Computed values

We ran PET-OMAD-S (machine-learned potential) on ordered CdS0.5Te0.5 in #160 and found that its lowest zone-centre optic mode frequency (negative when imaginary) is 25.89 cm-1. When AgSbF6 in #148 (at a pressure of 3 GPa) is calculated with HSE, the lowest zone-centre optic mode frequency (negative when imaginary) is 82.41 cm-1.